O-site Cl dopant in amorphous InGaZnO (In/Ga/Zn = 3/1/1) by HISS (remark: a learned potential made the glass; not checked against measurements; a lower hop is often missed; one hop doesn't show how mobile it is) -> standard deviation over sites of the lowest single-hop barrier (charge +1, Cl moves to another place) 0.86 eV
oxygen interstitial in low-density a-InGaZnO4 with a density of 4.75 g cm⁻³ by HSE06 (relaxed in HSE06) (remark: a learned potential made the glass; not checked against measurements; a lower hop is often missed) -> standard deviation over sites of the lowest single-hop barrier (charge -2, the spare oxide ion moves on) 0.26 eV
interstitial F in amorphous In-Ga-Zn oxide (In:Ga:Zn = 2:1:3) by HISS (remark: a learned potential made the glass; not checked against measurements; a lower hop is often missed; one hop doesn't show how mobile it is) -> standard deviation over sites of the lowest single-hop barrier (charge -1, F moves to another place) 0.31 eV
F on O's site in amorphous In-Ga-Zn oxide (In:Ga:Zn = 2:3:1) by HSE06 (relaxed in HSE06) (remark: a learned potential made the glass; not checked against measurements; a lower hop is often missed; one hop doesn't show how mobile it is) -> standard deviation over sites of the lowest single-hop barrier (charge +1, F moves to another place) 0.60 eV
H_i in amorphous SnO2 by HSE06 (relaxed in HSE06) (remark: a learned potential made the glass; not checked against measurements; only 4 of 18 sites gave a value; in r2SCAN it would probably ionise first at some sites; a larger cell would probably lower r2SCAN's barrier at some sites) -> standard deviation over sites of the lowest single-hop barrier (charge -1, from H on metal to a hydroxyl) 0.44 eV
interstitial H in non-crystalline In-Y oxide of metal ratio In:Y = 5:1 by HISS (remark: a learned potential made the glass; not checked against measurements; in r2SCAN it would probably ionise first at some sites) -> standard deviation over sites of the lowest single-hop barrier (charge -1, H moves among the metals) 0.40 eV
F on O's site in amorphous In-Ga oxide (In:Ga = 1:5) by hybrid DFT (HSE06) (remark: a learned potential made the glass; not checked against measurements; a lower hop is often missed; one hop doesn't show how mobile it is) -> standard deviation over sites of the lowest single-hop barrier (charge +1, F moves to another place) 0.64 eV
interstitial O in amorphous Ga-Zn oxide (Ga:Zn = 5:1) by DD-PBE0 (remark: a learned potential made the glass; not checked against measurements; it may sooner change its charge at most sites; a lower hop is often missed) -> standard deviation over sites of the lowest single-hop barrier (charge 0, the O-O bond passes to another pair of O) 0.25 eV
O_i in amorphous Ga2O3 by HSE06 (relaxed in HSE06) (remark: a learned potential made the glass; not checked against measurements; a lower hop is often missed) -> standard deviation over sites of the lowest single-hop barrier (charge -2, the spare oxide ion moves on) 0.42 eV
oxygen vacancy in amorphous Ga–Zn–O (Ga:Zn = 1:1) by HSE06 (relaxed in HSE06) (remark: a learned potential made the glass; not checked against measurements) -> standard deviation over sites of the lowest single-hop barrier (charge +2, the vacancy moves) 0.43 eV
single hydrogen atom at an oxygen vacancy site in amorphous In-Ga-Zn oxide, cation ratio In:Ga:Zn = 4:2:3 by DD-PBE0 (remark: a learned potential made the glass; not checked against measurements; in r2SCAN it would probably ionise first at some sites) -> standard deviation over sites of the lowest single-hop barrier (charge +1, H moves among the metals) 0.52 eV
H-occupied O vacancy in amorphous Ga-Sn oxide with Ga:Sn = 1:1 by DD-PBE0 (remark: a learned potential made the glass; not checked against measurements) -> standard deviation over sites of the lowest single-hop barrier (charge +1, from H on metal to a hydroxyl) 0.22 eV
interstitial H in non-crystalline In-Sc oxide of metal ratio In:Sc = 5:1 by hybrid DFT (HSE06) (remark: a learned potential made the glass; not checked against measurements; only 4 of 12 sites gave a value; in r2SCAN it would probably ionise first at most sites) -> standard deviation over sites of the lowest single-hop barrier (charge -1, from H on metal to a hydroxyl) 0.28 eV
interstitial H in non-crystalline In-Nb oxide of metal ratio In:Nb = 5:1 by hybrid DFT (HSE06) (remark: a learned potential made the glass; not checked against measurements; only 4 of 12 sites gave a value; in r2SCAN it would probably ionise first at some sites) -> standard deviation over sites of the lowest single-hop barrier (charge -1, from H on metal to a hydroxyl) 0.32 eV
interstitial O in amorphous In-Ga-Zn oxide (In:Ga:Zn = 1:1:2) by HISS (remark: a learned potential made the glass; not checked against measurements; it may sooner change its charge at most sites; a lower hop is often missed) -> standard deviation over sites of the lowest single-hop barrier (charge 0, the O-O bond passes to another pair of O) 0.25 eV
fluorine interstitial (F_i) in a-In-Ga-Zn-O with In:Ga:Zn = 1:1:4 by DFT (r2SCAN) (remark: a learned potential made the glass; not checked against measurements; a lower hop is often missed; one hop doesn't show how mobile it is) -> standard deviation over sites of the lowest single-hop barrier (charge -1, F moves to another place) 0.32 eV